First-principles data

NaYF4 (P3); r²SCAN; D_calc 4.33 g/cc; ΔE vs. competing phases -36 meV/atom; atomization energy per atom 5.46 eV per atom [expt.: NaYF4 (β, fluorite structure, Fm-3m): density 3.87 g/cm³ (298 K)]
Ta1 Te2 (R-3m, rhombohedral); r2SCAN+rVV10; D_calc 8.74 g/cc; ΔE vs. competing phases 24 meV/atom; electronic density of states at the Fermi level N(EF) 0.46 per eV per atom [expt.: Ta1 Te2 (phase not stated): density 9.4 g/cm³ (monoclinic)]
hexagonal CuS; r²SCAN; D_calc 4.73 g/cc; ΔE vs. competing phases 8 meV/atom; atomization energy per atom 3.71 eV per atom; electronic density of states at the Fermi level N(EF) 0.28 per eV per atom [expt.: density 4.6 g/cm³ (288 to 298 K), cohesive energy 668 kJ/mol (heats of formation)]
K1 Li1 Te1 (P4/nmm, tetragonal); r2SCAN+rVV10; D_calc 3.27 g/cc; ΔE vs. competing phases -69 meV/atom; atomization energy per atom 2.94 eV per atom
Cr2 Li9 N7 (R3, rhombohedral); r²SCAN; D_calc 2.49 g/cc; atomization energy per atom 3.76 eV per atom
F11 Mn4 (P1, triclinic); r2SCAN+U+rVV10; D_calc 3.62 g/cc
Lu2Sn3Ge (P21/m); r²SCAN; D_calc 9.10 g/cc; ΔE vs. competing phases 16 meV/atom; atomization energy per atom 4.25 eV per atom; electronic density of states at the Fermi level N(EF) 0.38 per eV per atom
Ba1 Gd1 Nb1 O6 Sr1 (F-43m, cubic); r²SCAN; D_calc 6.25 g/cc; ΔE vs. competing phases 48 meV/atom; atomization energy per atom 6.43 eV per atom